DFT results

PBEsol run on NbCrP (#189), (101̄0) surface, 5.5 Å thick layer finished: electron work function = 4.15 eV
rVV10 run on CaMgIn (#129), (001) surface, 16.4 Å thick layer (remark: doubtful) finished: DOS within ~0.2 eV of E_F = 0.602 states/eV per atom
r2SCAN+rVV10 run on MgNi (P63/mmc), (10-10) surface, 4.3 Å film finished: DOS within ~0.2 eV of E_F = 0.725 states/eV per atom
LDA run on Mg2ScZn (P4mm), (110) surface, 17.8 Å film finished: DOS within ~0.2 eV of E_F = 0.780 states/eV per atom